Simulation summary

Within DFT (r2SCAN), an O atom (bonded to 2 In and 1 Zn; 3.37 Å from the defect) at an O vacancy with one H 3.6 Å away (charge -1; as H on metal; the missing O was bonded to 1 In and 3 Zn; the metals nearest to the vacant site are In at 2.0 Å, Zn at 2.1 Å, In at 2.4 Å, In at 2.6 Å and Zn at 3.1 Å) in amorphous In-Zn mixed oxide with a molar In-to-Zn ratio of 1:1 (remark: such values missed their lab check; a learned potential made the glass; it may ionize in a larger cell; metals trap two of the electrons, and in HSE06 such forms are almost never as stable as charge +1) is found to have a ¹⁷O QCC (C_Q) of 4.98 MHz and a quadrupole asymmetry parameter η of 0.61.
Within DFT (r2SCAN), an O atom (bonded to 2 Ga and 1 Zn; 2.37 Å from the defect) at interstitial H (charge -1; as H on metal; nearest metals Zn at 1.7 Å, Ga at 1.7 Å, Zn at 2.5 Å, Ga at 2.9 Å and Ga at 3.1 Å) in amorphous Ga-Zn mixed oxide with a molar Ga-to-Zn ratio of 5:1 (remark: such values missed their lab check; a learned potential made the glass; usually not the lowest form at this charge) is found to have a ¹⁷O QCC (C_Q) of 5.80 MHz and a quadrupole asymmetry parameter η of 0.36.
An O atom (bonded to 1 In and 2 Ga at 1.82 to 2.12 Å) in non-crystalline In–Ga–Zn oxide with [In]:[Ga]:[Zn] = 1:4:1 (non-defective cell, melt-quench realization 3) was studied in LAK on r2SCAN geometries (remark: such values missed their lab check; a learned potential made the glass), where its ¹⁷O QCC (C_Q) equals 4.62 MHz.
An O atom (neighbours Zn at 2.01 Å (which has 4 O), Zn at 2.03 Å (5 O), Zn at 2.04 Å (3 O), Zn at 2.05 Å (5 O); 3.37 Å from the defect) at an O vacancy with one H 2.4 Å away (charge -1; as H on metal; the missing O was bonded to 1 In and 2 Zn; the metals nearest to the vacant site are Zn at 1.5 Å, Zn at 1.6 Å, In at 2.4 Å, Zn at 2.8 Å and Zn at 2.9 Å) in non-crystalline In–Ga–Zn oxide with [In]:[Ga]:[Zn] = 5:1:6 was studied in DFT (r2SCAN) (remark: such values missed their lab check; a learned potential made the glass; it may ionize in a larger cell; metals trap two of the electrons, and in HSE06 such forms are almost never as stable as charge +1), where its ¹⁷O QCC (C_Q) equals -1.76 MHz and its quadrupole asymmetry parameter η equals 0.81.
An O atom (bonded to 4 Zn at 1.93 to 2.08 Å) in amorphous Ga-Zn mixed oxide with a molar Ga-to-Zn ratio of 1:5 (non-defective cell, melt-quench realization 4) was studied in r2SCAN with semicore states (remark: such values missed their lab check; a learned potential made the glass), where its ¹⁷O QCC (C_Q) equals 3.88 MHz.
An O atom (bonded to 1 Ga and 2 Zn; 2.68 Å from the defect) at interstitial H (charge -1; as H on metal; nearest metals Ga at 1.6 Å, Zn at 1.7 Å, Zn at 2.7 Å, Ga at 2.7 Å and Ga at 3.2 Å) in amorphous Ga-Zn mixed oxide with a molar Ga-to-Zn ratio of 1:1 was studied in HSE06 on r2SCAN geometries (remark: such values missed their lab check; a learned potential made the glass; usually not the lowest form at this charge; includes a lasting rearrangement of the glass), where its ¹⁷O QCC (C_Q) equals 4.56 MHz.
An O atom (bonded to 1 In, 1 Ga and 1 Zn at 1.85 to 2.08 Å) in non-crystalline In–Ga–Zn oxide with [In]:[Ga]:[Zn] = 1:1:2 (non-defective cell, melt-quench realization 7) was studied in LAK on r2SCAN geometries (remark: such values missed their lab check; a learned potential made the glass), where its ¹⁷O QCC (C_Q) equals 3.60 MHz.
Within DFT (r2SCAN), an O atom (bonded to 3 In and 1 Zn; 2.97 Å from the defect) at an O vacancy holding one H (charge -1; as H on metal; the missing O was bonded to 3 In; nearest metals In at 1.8 Å, In at 2.3 Å, In at 2.5 Å, Zn at 2.9 Å and Ga at 3.0 Å) in amorphous In-Ga-Zn oxide (In:Ga:Zn = 2:3:1) (remark: such values missed their lab check; a learned potential made the glass; metals trap two of the electrons, and in HSE06 such forms are almost never as stable as charge +1) is found to have a ¹⁷O QCC (C_Q) of -3.07 MHz and a quadrupole asymmetry parameter η of 0.14.
Within LAK on r2SCAN geometries, an O atom (bonded to 3 Ga; 3.56 Å from the defect) at interstitial H (charge -1; as H on metal; nearest metals In at 1.9 Å, In at 2.0 Å, Ga at 3.2 Å, Ga at 3.2 Å and In at 3.5 Å) in amorphous In-Ga mixed oxide with a molar In-to-Ga ratio of 1:2 (remark: such values missed their lab check; a learned potential made the glass; usually not the lowest form at this charge; includes a lasting rearrangement of the glass) is found to have a ¹⁷O QCC (C_Q) of 4.61 MHz.
Within LAK on r2SCAN geometries, an O atom (bonded to 2 In and 1 Ga; 2.58 Å from the defect) at interstitial H (charge -1; as H on metal; nearest metals Zn at 1.6 Å, Ga at 1.8 Å, In at 2.8 Å, In at 3.1 Å and In at 3.3 Å) in non-crystalline In–Ga–Zn oxide with [In]:[Ga]:[Zn] = 2:1:2 (remark: such values missed their lab check; a learned potential made the glass; usually not the lowest form at this charge) is found to have a ¹⁷O QCC (C_Q) of 5.18 MHz.
An O atom (bonded to 1 In and 2 Ga; 2.92 Å from the defect) at an O vacancy holding one H (charge -1; as H on metal; the missing O was bonded to 2 In and 2 Zn; nearest metals In at 1.7 Å, In at 2.1 Å, Zn at 2.3 Å, Zn at 2.3 Å and In at 3.2 Å) in non-crystalline In–Ga–Zn oxide with [In]:[Ga]:[Zn] = 4:2:3 was studied in DFT (r2SCAN) (remark: such values missed their lab check; a learned potential made the glass; metals trap two of the electrons, and in HSE06 such forms are almost never as stable as charge +1), where its ¹⁷O QCC (C_Q) equals 5.47 MHz and its quadrupole asymmetry parameter η equals 0.81.
Within LAK on r2SCAN geometries, an O atom (bonded to 3 Ga; 3.13 Å from the defect) at an O vacancy (charge +2; the missing O was bonded to 3 Ga; nearest metals Ga at 2.1 Å, Ga at 2.4 Å, Ga at 3.0 Å, Ga at 3.1 Å and Ga at 3.6 Å) in amorphous In-Ga oxide (In:Ga = 1:5) (remark: such values missed their lab check; a learned potential made the glass; includes a lasting rearrangement of the glass) is found to have a ¹⁷O QCC (C_Q) of -5.22 MHz.
Within LAK on r2SCAN geometries, an O atom (bonded to 4 Zn at 1.96 to 2.03 Å) in amorphous Ga-Zn oxide (Ga:Zn = 1:2) (defect-free, quenched sample 7) (remark: such values missed their lab check; a learned potential made the glass) is found to have a ¹⁷O QCC (C_Q) of 4.93 MHz.
An O atom (bonded to 1 In and 3 Zn; 2.92 Å from the defect) at an O vacancy holding two H (charge +2; as one H on metal and a hydroxyl; the missing O was bonded to 2 In and 2 Zn; nearest metals Zn at 1.9 Å, In at 2.4 Å, Zn at 2.7 Å, In at 2.7 Å and Zn at 3.1 Å) in amorphous In-Zn mixed oxide with a molar In-to-Zn ratio of 1:2 was studied in HSE06 on r2SCAN geometries (remark: such values missed their lab check; a learned potential made the glass; the sign means little, as η is near 1), where its ¹⁷O QCC (C_Q) equals -2.38 MHz.
Within HSE06 on r2SCAN geometries, an O atom (bonded to 4 In; 2.56 Å from the defect) at an O vacancy with one H 3.2 Å away (charge -1; as H on metal; the missing O was bonded to 1 In and 2 Ga; the metals nearest to the vacant site are In at 1.7 Å, Ga at 1.7 Å, Ga at 2.2 Å, Ga at 2.6 Å and Ga at 3.5 Å) in amorphous In-Ga mixed oxide with a molar In-to-Ga ratio of 1:1 (remark: such values missed their lab check; a learned potential made the glass; metals trap two of the electrons, and in HSE06 such forms are almost never as stable as charge +1; includes a lasting rearrangement of the glass) is found to have a ¹⁷O QCC (C_Q) of -2.04 MHz.
An O atom (bonded to 1 In and 3 Ga; to 1 In and 2 Ga without the defect; 3.49 Å from the defect) at an O vacancy (charge +2; the missing O was bonded to 2 In and 2 Ga; nearest metals Ga at 2.3 Å, In at 2.3 Å, Ga at 2.4 Å, In at 2.6 Å and Ga at 3.4 Å) in amorphous In-Ga mixed oxide with a molar In-to-Ga ratio of 3:1 was studied in DFT (r2SCAN) (remark: such values missed their lab check; a learned potential made the glass; includes a lasting rearrangement of the glass), where its ¹⁷O QCC (C_Q) equals 3.38 MHz and its quadrupole asymmetry parameter η equals 0.63.
Within LAK on r2SCAN geometries, an O atom (bonded to 2 Ga and 1 Zn at 1.82 to 1.97 Å) in non-crystalline In–Ga–Zn oxide with [In]:[Ga]:[Zn] = 1:2:1 (non-defective cell, melt-quench realization 6) (remark: such values missed their lab check; a learned potential made the glass) is found to have a ¹⁷O QCC (C_Q) of -3.93 MHz.
An O atom (bonded to 3 In; 2.75 Å from the defect) at interstitial H (charge -1; as a hydroxyl; nearest metals In at 2.5 Å, In at 2.6 Å, In at 2.8 Å, In at 2.9 Å and In at 3.0 Å) in amorphous In2O3 was studied in DFT (r2SCAN) (remark: such values missed their lab check; a learned potential made the glass; it may ionize in a larger cell; metals trap two of the electrons, and in HSE06 such forms are almost never as stable as charge +1; includes a lasting rearrangement of the glass), where its ¹⁷O QCC (C_Q) equals 5.33 MHz and its quadrupole asymmetry parameter η equals 0.28.
An O atom (bonded to 3 Ga and 1 Zn; 2.94 Å from the defect) at interstitial H (charge -1; as H on metal; nearest metals Ga at 1.5 Å, Zn at 2.4 Å, Ga at 2.5 Å, Ga at 2.9 Å and Ga at 3.3 Å) in amorphous Ga-Zn mixed oxide with a molar Ga-to-Zn ratio of 2:1 was studied in HSE06 on r2SCAN geometries (remark: such values missed their lab check; a learned potential made the glass; usually not the lowest form at this charge; the sign means little, as η is near 1), where its ¹⁷O QCC (C_Q) equals -1.73 MHz.
An O atom (bonded to 1 In and 2 Ga; 3.27 Å from the defect) at an O vacancy holding one H (charge -1; as H on metal; the missing O was bonded to 4 In; nearest metals In at 1.9 Å, In at 2.1 Å, In at 2.4 Å, In at 2.9 Å and Ga at 3.5 Å) in non-crystalline In–Ga–Zn oxide with [In]:[Ga]:[Zn] = 3:2:1 was studied in DFT (r2SCAN) (remark: such values missed their lab check; a learned potential made the glass; it may ionize in a larger cell; metals trap two of the electrons, and in HSE06 such forms are almost never as stable as charge +1), where its ¹⁷O QCC (C_Q) equals 3.73 MHz and its quadrupole asymmetry parameter η equals 0.54.
Within r2SCAN with semicore states, an O atom (bonded to 2 In and 2 Zn at 2.02 to 2.16 Å) in amorphous In-Zn mixed oxide with a molar In-to-Zn ratio of 2:1 (non-defective cell, melt-quench realization 3) (remark: such values missed their lab check; a learned potential made the glass; the sign means little, as η is near 1) is found to have a ¹⁷O QCC (C_Q) of 2.79 MHz.
An O atom (neighbours Zn at 1.94 Å (which has 3 O), Zn at 2.01 Å (4 O), Zn at 2.02 Å (4 O), Zn at 2.15 Å (4 O); 1.52 Å from the defect) at an O vacancy (charge +2; the missing O was bonded to 4 Zn; nearest metals Zn at 1.8 Å, Zn at 1.9 Å, Zn at 2.0 Å, Zn at 2.1 Å and Zn at 3.0 Å) in amorphous In-Zn mixed oxide with a molar In-to-Zn ratio of 1:3 was studied in DFT (r2SCAN) (remark: such values missed their lab check; a learned potential made the glass), where its ¹⁷O QCC (C_Q) equals 2.14 MHz and its quadrupole asymmetry parameter η equals 0.35.
Within HSE06 on r2SCAN geometries, an O atom (bonded to 2 Ga and 1 Zn; 2.56 Å from the defect) at interstitial H (charge +1; as a hydroxyl; nearest metals Ga at 2.3 Å, Ga at 2.6 Å, In at 2.8 Å, Zn at 2.9 Å and In at 3.0 Å) in amorphous InGaZnO4 generated with a cooling rate of 3 K/ps (remark: such values missed their lab check; a learned potential made the glass; includes a lasting rearrangement of the glass) is found to have a ¹⁷O QCC (C_Q) of 4.83 MHz.
Within DFT (r2SCAN), an O atom (bonded to 1 Ga and 2 Zn; 3.29 Å from the defect) at an O vacancy holding two H (charge +2; as one H on metal and a hydroxyl; the missing O was bonded to 1 Ga and 3 Zn; nearest metals Ga at 1.6 Å, Zn at 2.1 Å, Zn at 2.1 Å, Zn at 2.6 Å and In at 3.4 Å) in non-crystalline In–Ga–Zn oxide with [In]:[Ga]:[Zn] = 1:3:6 (remark: such values missed their lab check; a learned potential made the glass) is found to have a ¹⁷O QCC (C_Q) of 5.09 MHz and a quadrupole asymmetry parameter η of 0.38.
Within HSE06 on r2SCAN geometries, an O atom (bonded to 3 In and 1 Ga; 3.45 Å from the defect) at an O vacancy (charge +2; the missing O was bonded to 4 In; nearest metals In at 2.1 Å, In at 2.2 Å, In at 2.4 Å, In at 2.7 Å and In at 3.2 Å) in amorphous In-Ga mixed oxide with a molar In-to-Ga ratio of 2:1 (remark: such values missed their lab check; a learned potential made the glass; the sign means little, as η is near 1) is found to have a ¹⁷O QCC (C_Q) of -1.16 MHz.
An O atom (bonded to 4 In at 2.12 to 2.20 Å) in non-crystalline In–Ga–Zn oxide with [In]:[Ga]:[Zn] = 10:1:1 (non-defective cell, melt-quench realization 7) was studied in LAK on r2SCAN geometries (remark: such values missed their lab check; a learned potential made the glass; the sign means little, as η is near 1), where its ¹⁷O QCC (C_Q) equals -1.58 MHz.
Within DFT (r2SCAN), an O atom (bonded to 2 In and 1 Zn; 3.29 Å from the defect) at an O vacancy (charge 0; the missing O was bonded to 3 In; nearest metals In at 1.7 Å, In at 2.1 Å, In at 2.5 Å, In at 3.1 Å and In at 3.1 Å) in non-crystalline In–Ga–Zn oxide with [In]:[Ga]:[Zn] = 4:1:1 (remark: such values missed their lab check; a learned potential made the glass; it may ionize in a larger cell) is found to have a ¹⁷O QCC (C_Q) of 4.36 MHz and a quadrupole asymmetry parameter η of 0.43.
An O atom (bonded to 1 In and 3 Zn; 2.74 Å from the defect) at an O vacancy with one H 2.3 Å away (charge -1; as H on metal; the missing O was bonded to 1 In and 4 Zn; the metals nearest to the vacant site are Zn at 1.5 Å, Zn at 1.7 Å, Zn at 2.0 Å, Zn at 2.4 Å and In at 2.4 Å) in amorphous In-Zn mixed oxide with a molar In-to-Zn ratio of 1:5 was studied in LAK on r2SCAN geometries (remark: such values missed their lab check; a learned potential made the glass; it may ionize in a larger cell; metals trap two of the electrons, and in HSE06 such forms are almost never as stable as charge +1), where its ¹⁷O QCC (C_Q) equals 1.64 MHz.
An O atom (bonded to 1 In, 1 Ga and 2 Zn; 3.79 Å from the defect) at an O vacancy holding two H (charge +2; as one H on metal and a hydroxyl; the missing O was bonded to 2 In and 2 Zn; nearest metals In at 1.9 Å, Zn at 2.1 Å, Zn at 2.2 Å, Ga at 3.1 Å and In at 3.2 Å) in non-crystalline In–Ga–Zn oxide with [In]:[Ga]:[Zn] = 1:1:4 was studied in DFT (r2SCAN) (remark: such values missed their lab check; a learned potential made the glass), where its ¹⁷O QCC (C_Q) equals 3.15 MHz and its quadrupole asymmetry parameter η equals 0.60.
An O atom (bonded to 1 In, 1 Ga and 1 Zn at 1.83 to 2.17 Å) in non-crystalline In–Ga–Zn oxide with [In]:[Ga]:[Zn] = 2:1:3 (non-defective cell, melt-quench realization 7) was studied in LAK on r2SCAN geometries (remark: such values missed their lab check; a learned potential made the glass), where its ¹⁷O QCC (C_Q) equals 3.09 MHz.
Within HSE06 on r2SCAN geometries, an O atom (bonded to 4 In; 3.29 Å from the defect) at interstitial H (charge -1; as H on metal; nearest metals In at 1.9 Å, In at 2.0 Å, In at 2.9 Å, Zn at 3.1 Å and Zn at 3.4 Å) in amorphous In-Zn mixed oxide with a molar In-to-Zn ratio of 5:1 (remark: such values missed their lab check; a learned potential made the glass; usually not the lowest form at this charge) is found to have a ¹⁷O QCC (C_Q) of 2.90 MHz.
An O atom (bonded to 2 In and 1 Ga; 2.39 Å from the defect) at interstitial H (charge -1; as a hydroxyl; nearest metals In at 2.5 Å, In at 2.6 Å, In at 2.6 Å, Ga at 2.7 Å and Zn at 3.0 Å) in non-crystalline In–Ga–Zn oxide with [In]:[Ga]:[Zn] = 5:1:3 was studied in LAK on r2SCAN geometries (remark: such values missed their lab check; a learned potential made the glass; it may ionize in a larger cell; metals trap two of the electrons, and in HSE06 such forms are almost never as stable as charge +1), where its ¹⁷O QCC (C_Q) equals 5.16 MHz.